Computed values

Formula & Space group & Method & Net moment [μB per atom] \\
\hline
Sr2Fe5O10 (strontium iron oxide) & No. 1 & r2SCAN & 0.3 \\
TlAgPbTe2 (thallium silver lead telluride) & No. 166 & r2SCAN+rVV10 & 0.0 \\
Mn2TlAsTe & No. 107 & r2SCAN+rVV10 & 0.0 \\
BaSi2S5 & No. 5 & r2SCAN+rVV10 & 0.0 \\
TiVGaC (titanium vanadium gallium carbide) & No. 164 & r2SCAN & 0.0 \\
CuNbO3F & No. 2 & r2SCAN & 0.0 \\
Th-Pa-Tc compound Th2PaTc2 & No. 148 & r2SCAN & 0.0 \\
ZnSO4 & No. 82 & PBE & 0.0 \\